At the r²SCAN+rVV10 + spin-orbit coupling level, Nb on W's site beside P on S's site in free-standing monolayer 2H-WS2 (remark: such values missed their lab check) shows a transition level ε(0/-1) measured from the VBM of 0.43 eV, a transition level ε(0/-1) measured down from the CBM of 1.28 eV, a CTL (0/-1) w.r.t. vacuum of -5.29 eV, a transition level ε(-1/-2) measured from the VBM of 1.52 eV, a transition level ε(-1/-2) measured down from the CBM of 0.19 eV and a CTL (-1/-2) w.r.t. vacuum of -4.20 eV.
At the HSE level, Si on Ga's site with added H near the interface of Al2O3 on GaN(0001) (0.9 Å into the GaN from interface 1, the Ga face, (0001), of GaN against Al2O3) (remark: one site in one model; a metastable level; the passivant doesn't stay bonded at the defect; this method missed its lab check) shows a thermodynamic charge-state transition energy (+1/0) from the valence band top of GaN of 1.08 eV.
According to LAK with a full core hole on r²SCAN geometries, an O atom (neighbours Ga at 1.83 Å (which has 4 O), Ga at 1.95 Å (6 O), Zn at 1.98 Å (5 O)) in amorphous InGaZnO_x (In/Ga/Zn molar ratio 1/2/1) (non-defective cell, melt-quench realization 8, spectrum broadened by 1 eV, photon energies calibrated using the experimental ZnO peak) (remark: such values missed their lab check; a learned potential made the glass) has an O K-edge XANES onset energy at σ = 0.25 Mb of 531.57 eV, an intensity-weighted mean energy of the O K-edge absorption (528–548 eV) of 538.90 eV, a position of the 1st of 3 absorption peaks at the O K edge of 535.0 eV, an E_peak (O K-edge XAS, 2nd of 3 peaks) of 539.5 eV and a position of the 3rd of 3 oxygen K-edge X-ray absorption peaks of 547.3 eV.
According to RPBE on rescaled rev-vdW-DF2 geometries, Hf in place of one Mo atom 1.4 Å below the Mo(100) surface (remark: the same calculation in rev-vdW-DF2 missed its lab check on pure metals; run without spin, though it may be magnetic) has a substitution energy of Hf for Mo relative to bulk Hf and bulk Mo of -0.10 eV and a solute segregation energy (zero at the corresponding site 4.6 Å deep, negative where this site is more stable) of -0.09 eV.
At the r²SCAN level, an O atom (bonded to 3 In and 1 Zn; to 2 In and 2 Zn without the defect; 3.26 Å from the defect) at an O vacancy holding two H (charge +2; as one H on metal and a hydroxyl; the missing O was bonded to 3 In and 1 Zn; nearest metals Zn at 1.7 Å, In at 2.0 Å, In at 2.6 Å, In at 3.0 Å and In at 3.6 Å) in amorphous In-Zn oxide (In:Zn = 1:3) (remark: such values missed their lab check; a learned potential made the glass; the sign means little, as η is near 1) shows a ¹⁷O quadrupole coupling constant (C_Q) of 3.21 MHz and an electric field gradient asymmetry parameter of 0.91.
At the RPBE//rev-vdW-DF2 level, the elementary step CHCHCCH* + * → C2H2* + CHC* on Ir(100) shows an ETS − EIS, with the adsorbed reactant as initial state of 1.21 eV.
At the harmonic transition-state theory on r²SCAN+rVV10//rev-vdW-DF2 level, the reaction Cu(P(CH3)3)(Cp)* → Cu(Cp)* + P(CH3)3* on Al-terminated θ-CuAl2(001) precovered with 6.0 C2H5 per nm² (slab area 1.83 × 10⁻¹⁴ cm² per cell) (remark: the same calculation in rev-vdW-DF2 missed its lab check on clean surfaces' barriers; the surface itself rearranges; it may split as it lands; the layer rearranges into a higher form than its reference, and a lower one may exist; the search may have missed a lower arrangement of the layer; getting through the layer probably has a higher barrier; may be too fast, as any rise to the separated fragments isn't counted) shows a lg(k_fwd/s⁻¹) at 200 °C of -6.0, a lg(k_fwd/s⁻¹) at 300 °C of -3.0 and a lg(k_fwd/s⁻¹) at 400 °C of -0.8.
According to dielectric-dependent range-separated hybrid r²SCAN, As_Se in free-standing monolayer 1T-SnSe2 has a most stable charge state for EF at midgap of 1 e, a stable charge state, max. of 1 e and a q_min (stable charge states) of -1 e.
At the ωB97X-D3(BJ) level, the initial complex formed between MoF5 and CH3OH in the gas phase before protolytic cleavage to Mo(CH3O)F4 and HF (spin doublet) shows a ΔS with respect to the free reactants at 298 K and 1 bar of -158.6 J/(mol K), a Hirshfeld charge of the first reactant fragment of -0.26 e and an excess of spin-up over spin-down electrons on the first reactant's atoms of 0.99.
At the PBEsol ΔSCF on r²SCAN+rVV10 geometries level, an N atom (bonded to 2 C and Hf) of intact adsorbed Hf(NEtMe)4 on bare, distorted (100) surface of cubic TaN (θ = 0.65 nm⁻²) (remark: its lab check passed, but had no case like this; the thin slab distorts; the surface is metastable, as it has a lower form; the slab is probably too thin, so it may be 0.4 eV off; the hole is probably overscreened in this small cell; a charge-transfer final state, so the main line may lie higher) shows a N 1s BE (vs. EF, one-point calibration to experiment) of 399.10 eV and a N 1s relative binding energy (substrate line set to zero) of 0.46 eV.
At the r²SCAN+rVV10//rev-vdW-DF2 level, the CH4* → CH3* + H* elementary reaction on Al-terminated Al3Ti ((110) facet) with a CH3 precoverage of 8.6 per nm² (slab area 1.4 × 10⁻¹⁴ cm² per cell) (remark: the same calculation in rev-vdW-DF2 missed its lab check on clean surfaces' barriers; the layer has a lower arrangement that the search missed; the surface itself rearranges; counts from the reactant's rearranged layer; the top may be too high, as its layer is in a higher form than the reactant's; the layer is metastable) shows a transition-state energy referenced to the vapor-phase reactant of 2.63 eV and a change in transition-state energy from the clean surface, with both energies relative to the gas of 1.06 eV.
At the rev-vdW-DF2 level, an ordered monolayer of the carboxylic acid C11H5F17O2 (R-COOH → RCOO* + ½ H2, R = 1H,1H,2H,2H-perfluorodecyl) on clean Ti(0001) (molecules packed at 2.69 per nm², 1 to a cell) (remark: this kind of calculation missed its lab check; r2SCAN+rVV10's magnetism here may be an artefact; such tilts were far too large; a carboxylate has bent over, and binds through its carbon too; without spin, though the layer may be magnetic) shows a chain tilt angle from the surface normal of 50 °.